First-principles data

| crystal | space group | system | functional | remark | result | expt. |
|---|---|---|---|---|---|---|
| Y₄MgZnS₈ | F4̄3m, No. 216 | - | rev-vdW-DF2 | - | energy relative to the composition-weighted average of Y₂ZnS₄ and Y₂MgS₄ in their Fd3̄m forms 1.240 meV/atom | - |
| In₃GaSe₄ | Cm, No. 8 | two-dimensional structure, 1 layer thick | HSE06@PBE | - | calculated smallest valence-to-conduction band gap at the same k-point 2.388 eV | - |
| BiSb₃S₃Te₃ | - | two-dimensional structure | LDA | doubtful | ionisation energy 5.59 eV | - |
| Ti4HgPbC2 | P-6m2 | neutral C vacancy, 32-atom cell, from the pure elements | optB88-vdW | doubtful: it includes the strain energy of another functional's geometry | formation energy E_f 3.44 eV | - |
| MgSn2O5 | Cmcm | (001) surface, 15.3 Å film | PBEsol | - | avg. NN distance r_NN 1.999 Å; film thickness t from the outermost nuclear positions 13.63 Å; shortest interatomic contact 1.871 Å | - |
| Mo₂Se₃Te | - | two-dimensional structure | PBEsol | - | enthalpy of formation -0.58 eV per atom | - |
| MgCd3Zn4O8 | Cm | - | MACE-MPA-0 (machine-learned potential) | - | bulk elastic modulus 106 GPa | - |
| ZnSnN2 | P3m1 | (11-20) surface, 3.4 Å film | RPBE | - | ionisation energy 5.15 eV | - |
| CuAu-ordered InGaP₂ | - | cadmium dopant on a gallium site (Cd(Ga)), 1/8 substitution | PBEsol | doubtful | substitution energy E_sub 1.16 eV | - |
| Mg₄Zn₃HgSe₂Te₆ | Cm, No. 8 | - | MACE-MPA-0 (machine-learned potential) | - | polycrystalline shear wave velocity 1.817 km/s; Debye characteristic temperature from elastic data 192.4 K | - |
| TaMoS4 | P-6m2 | Cr substituting for Mo, under +1% of biaxial strain in the (0001) plane, 1 in 4 | PBE+D3(BJ) | doubtful | density of states within about 0.4 eV of the Fermi energy 0.348 states/eV per atom | - |
| Mg₂ZnO₃ (010) | Immm, No. 71 | 4.3 Å thin film | r²SCAN+rVV10 | - | ionisation energy 5.16 eV | - |
| Ti4CN | I-4m2 | O substituting for N, 1 in 5 | MACE-MPA-0 (machine-learned potential) | - | substitution energy E_sub -1.61 eV | - |
| LiMgN | Pnma | neutral H interstitial, 24-atom cell, from the pure elements | MACE-MPA-0 (machine-learned potential) | - | formation energy E_f 0.14 eV | - |
| In₂GaSb₃ | P3m1, No. 156 | neutral vacancy on the antimony sublattice (V(Sb)) (next to 1 Ga and 3 In), 24-atom simulation cell | r2SCAN | - | avg. 1NN radial relaxation around the defect (+ outward, − inward) -0.216 Å; max. displacement of host atoms 0.418 Å | - |
| BaSrCu₄O₄ | I4̄m2, No. 119 | - | rSCAN | doubtful: it includes the strain energy of another functional's geometry | enthalpy of formation -1.46 eV per atom | - |
| Sr4Au4AsPBi2 | Imm2 | - | PBEsol | - | V/N 26.4 A^3/atom | - |
| Hf₂GeSiO₈ | C2/m, No. 12 | - | PBE | - | directional harmonic mean hole mass ⟨1/m_h*⟩⁻¹ 1.787 m_0 | - |
| InGaO₃ | R3̄, No. 148 | - | SevenNet-l3i5+D3(BJ) (machine-learned potential) | - | enthalpy of formation -1.76 eV per atom | - |
| SiGe (100) | Iba2, No. 45 | 10.2 Å thick hydrogen-passivated film | PBEsol | doubtful: the gap is so narrow that the bands may be crossed or inverted | calculated smallest valence-to-conduction band gap at the same k-point 0.090 eV | - |
| hexagonal diamond tin (0001) | P6₃/mmc, No. 194 | 15.1 Å thick hydrogen-passivated film | PBEsol | - | work function Φ 4.41 eV | - |
| TaNbC₂ | P3m1, No. 156 | neutral vacancy on the niobium sublattice (V(Nb)), 36-atom simulation cell | PBE | - | avg. 1NN radial relaxation around the defect (+ outward, − inward) 0.035 Å; max. displacement of host atoms 0.076 Å | - |
| tetragonal hafnium oxide (100) | - | 8.9 Å thin film | HSE06@PBE | - | ionisation energy 6.25 eV | - |
| YAuPb | F-43m | (110) surface, 9.5 Å film | revPBE | doubtful: it includes the strain energy of another functional's geometry | specific surface energy 0.85 J/m2 | - |
| In₂PAs (112̄0) | P3m1, No. 156 | 10.7 Å thin film | HSE03 | - | calculated bandgap energy 1.45 eV | - |
| InGaAsSb | R3m, No. 160 | tin dopant on an arsenic site (Sn(As)), dopant: Sn, 14.3% | HSE06 | - | calculated ε(lowest unoccupied) − ε(highest occupied) 0.000 eV; net spin magnetization integrated over the cell 3 μ_B; largest atomic spin magnetic moment 0.189 μ_B | - |
| GeSi5N8 | I-4 | neutral Ge-on-Si antisite (site 1 of 2), 28-atom cell | PBEsol | - | calculated maximum gap around the Fermi energy 3.571 eV; calculated ε(lowest unoccupied) − ε(highest occupied) 3.571 eV | - |
| NbWS₃Se | P3m1, No. 156 | neutral vacancy on the tungsten sublattice (V(W)), 24-atom simulation cell | PBE+D3(BJ) | - | avg. 1NN radial relaxation around the defect (+ outward, − inward) 0.009 Å; max. displacement of host atoms 0.128 Å | - |
| InAlP₂ | P4̄m2, No. 115 | neutral vacancy on the indium sublattice (V(In)), biaxially strained by -1% in the (001) plane, supercell of 32 atoms, pure-element chemical potentials | AM05 | doubtful: it includes the strain energy of another functional's geometry | formation energy E_f 4.03 eV | - |
| zincblende aluminum phosphide | - | - | SevenNet-l3i5 (machine-learned potential) | - | longitudinal sound velocity v_l (polycrystalline) 7.818 km/s; polycrystalline shear wave velocity 4.236 km/s; Debye characteristic temperature from elastic data 511.8 K | Debye temperature 687 K (300 K) |
| ZrMoTeO8 | P3m1 | sheet, 1 layer | HSE06@PBE | - | calculated smallest valence-to-conduction band gap at the same k-point 5.263 eV | - |
| AuIn2Sn2 | Aea2 | Zn substituting for Au, 16.7% Zn | PBEsol | - | lattice parameter along the a axis 6.387 Å; b-axis lattice constant 6.472 Å; lattice constant c 11.81 Å; doped-site bond distance d_avg, averaged over the 8 nearest neighbours 2.838 Å; relative variation of the volume per atom -0.023 % | - |